DFT results

crystal & symmetry & system & theory & remark & result \\
\hline
Nb1 Sc6 Zr1 & Pmm2, no. 25 & - & HSE06 hybrid DFT & doubtful: it includes the strain energy of another functional's geometry & formation enthalpy 0.0 eV atom⁻¹ \\
Ir1 Pd1 Pt2 Si4 & Pm, no. 6 & uniaxial strain ∥ [001]: -2.4%, transverse dimensions constant & r2SCAN+rVV10 & - & N(E) within ~0.2 eV of EF 0.210 states/eV per atom \\